DFT results

Within HSE06 (partly with r2SCAN force constants) + T-matrix and Boltzmann transport, the point defect Ta<sub>Sn</sub> in cassiterite (tin dioxide) (charge state +1, free-carrier scattering neglected, defect concentration 1 × 10²⁰ cm⁻³, directionally averaged) (remark: the same calculation in r2SCAN missed its lab check on dopants that give free carriers; the defect's scattering is probably a little low) is found to have a reduction in lattice thermal conductivity at 300 K of 21 % and an extra thermal resistivity at T = 300 K of 5.5 m K/kW.
Within RPBE-D3//r2SCAN+rVV10, atomic O adsorbed on bare 4H-SiC(11-20) (coverage of 0.93 × 10¹⁴ cm⁻²) (remark: the same calculation in r2SCAN+rVV10 missed its lab check; a bond of the surface opens) is found to have an E<sub>ads</sub> (negative for stable adsorption) of -5.45 eV and an adsorption energy with respect to 1/2 O<sub>2</sub>(g) of -2.55 eV.
an isolated Y⁰–Hf⁰ atom pair (most stable electronic state found, E = 0 for the dissociated atoms) was studied in scalar-relativistic r2SCAN (remark: not checked against measurements; lacks spin-orbit coupling, which matters here), where its E<sub>int</sub> at R = 1.8 Å equals 4.954 eV, its E<sub>int</sub> at R = 2 Å equals 0.775 eV, its E<sub>int</sub> at R = 2.2 Å equals -0.897 eV and its E<sub>int</sub> at R = 2.4 Å equals -1.419 eV.
a single Ru adatom on one layer of pseudomorphic Mo on Ta(110) was studied in transition-state theory on r2SCAN+rVV10 (remark: not checked against measurements; the added element's arrangement is assumed), where its hopping rate per path in the easiest direction at 25 °C equals 0.17 s⁻¹, its hopping rate per path in the easiest direction at 100 °C equals 77 s⁻¹, its hopping rate per path in the easiest direction at 250 °C equals 80000 s⁻¹ and its hopping rate per path in the easiest direction at 400 °C equals 3.8e+06 s⁻¹.
Within rev-vdW-DF2, solid MoOF4 (chain structure, space group P21/c, 8 formula units per primitive cell) is found to have a ρ<sub>calc</sub> of 3.412 g/cm3, a unique-axis lattice constant of 17.022 Å and a lowest non-acoustic phonon frequency at the Gamma point of 19 1/cm.
hydrolysis of the Si–N bond in the silicon nitride cluster model Si(NH<sub>2</sub>)(OH)<sub>2</sub>-NHSiH<sub>3</sub> by water in aqueous solution (extra explicit H2O: 3, medium: pure water, mechanism: associative) was studied in ωB97M-V/SMD//B3LYP-D4 (remark: this method missed its lab check), where its relative electronic energy of intermediate 3 (adduct, separated reactants as zero) equals -46.1 kJ/mol, its relative electronic energy of TS4 (Si–N bond breaking, separated reactants set to zero) equals -41.8 kJ/mol and its ΔE<sub>el</sub>(separated reactants → product complex) equals -98.5 kJ/mol.
Within DFT (PBEsol), interstitial C in a stack of a-SiO<sub>2</sub> between Ru(0001) electrodes, O-enriched by 1.1 per nm² (d = 1.0 Å from the electrode's outermost plane, interface 1, 10.5×10¹³ cm^-2) (remark: one site in one model) is found to have a number of electrons the electrode gains from the defect, from Bader analysis of -0.60 and a Bader charge on C of -0.62 e.
Within r2SCAN-D4/SMD//B3LYP-D4 with 12 explicit outer waters, [Bi(H<sub>2</sub>O)<sub>8</sub>]³⁺ + NH<sub>3</sub> ⇌ [Bi(NH<sub>3</sub>)(H<sub>2</sub>O)<sub>7</sub>]³⁺ + H<sub>2</sub>O in water (remark: the same calculation in ωB97M-V/SMD missed its lab check; the method's mean absolute error on like measurements is 1.9 log units) is found to have a log10 of the complex formation constant at 25 °C of 5.4.